Calculated properties

MACE-MPA-0 (machine-learned potential) run on CoAu2AgSn4 (P2/m), uniaxial [010] strain of +1%, laterally clamped finished: energy relative to the unstrained cell = 0.702 meV/atom, uniaxial stress, positive in tension = 1.017 GPa
DFT-PBE run on zinc metasilicate (ZnSiO3) (Ibam), biaxial ε∥ = -0.75%, (001) plane finished: energy relative to the unstrained cell = 0.842 meV/atom, mean in-plane stress, positive in tension = -1.044 GPa